DFT results

CaScSe₂ (P4/nmm, #129), neutral C interstitial, 32-atom supercell / r2SCAN+SOC / mean density of states in a window of roughly ±0.4 eV centred on EF 0.308 states/eV per atom
Hf₅Te₈ (C2/m, #12) / HSE12s / mean density of states in a window of roughly ±0.4 eV centred on EF 0.381 states/eV per atom
Cu3AsSe4 (I-42m) / rev-vdW-DF2 / mean density of states in a window of roughly ±0.4 eV centred on EF 0.399 states/eV per atom
HfWRuC (P-6m2) / AM05 / mean density of states in a window of roughly ±0.4 eV centred on EF 0.537 states/eV per atom
SrIn4Ga3 (P4/mmm), neutral In-on-Ga antisite (8-fold site), 32-atom cell / HSE06 / mean density of states in a window of roughly ±0.4 eV centred on EF 0.288 states/eV per atom
Mg3AuN (Pm-3m), neutral N vacancy, 40-atom cell / HSE06 (remark: doubtful) / mean density of states in a window of roughly ±0.4 eV centred on EF 0.282 states/eV per atom
orthorhombic PtSi (Pnma, #62), substitutional Cu impurity at the Pt site, 25% Cu-doped / LDA / mean density of states in a window of roughly ±0.4 eV centred on EF 0.290 states/eV per atom
ScCu4Al (F-43m), neutral N interstitial, 24-atom cell / HSE06 / mean density of states in a window of roughly ±0.4 eV centred on EF 0.217 states/eV per atom
Hf3N (R-3c) / r2SCAN / mean density of states in a window of roughly ±0.4 eV centred on EF 0.597 states/eV per atom
La₂Rh₅B₄ (Fmmm, #69), substitutional Au impurity at the Rh site (site 1 of 3), substituted fraction x = 1/15 / r2SCAN / mean density of states in a window of roughly ±0.4 eV centred on EF 0.376 states/eV per atom
BaAgIn₆ (P4/mmm, #123), substitutional Pt impurity at the Ag site, substituted fraction x = 1/4 / HISS / mean density of states in a window of roughly ±0.4 eV centred on EF 0.289 states/eV per atom
HfTa₂Nb₅N₈ (P1, #1), neutral vacancy on the N sublattice (site 1 of 8), 32-atom supercell / PBEsol / mean density of states in a window of roughly ±0.4 eV centred on EF 0.284 states/eV per atom
RhSi₂ (C2/m, #12), substitutional Pt impurity at the Rh site, substituted fraction x = 1/12 / SOGGA11 (remark: doubtful) / mean density of states in a window of roughly ±0.4 eV centred on EF 0.247 states/eV per atom
Ti₂MnTe₆ (P3̄m1, #164), neutral Mn interstitial, 36-atom supercell / BEEF-vdW / mean density of states in a window of roughly ±0.4 eV centred on EF 0.681 states/eV per atom / near-EF spin polarization -1.03 % / M_tot per cell 15.54 Bohr magnetons / maximum local spin moment 3.727 Bohr magnetons
BaCa3Ir (R-3m), K substituting for Ba, 1 in 7 / r2SCAN+SOC / mean density of states in a window of roughly ±0.4 eV centred on EF 0.700 states/eV per atom
Hf₃Zr₃RhSb₂ (P31m, #157), substitutional Ta impurity at the Hf site, substituted fraction x = 1/9 / r2SCAN / mean density of states in a window of roughly ±0.4 eV centred on EF 0.656 states/eV per atom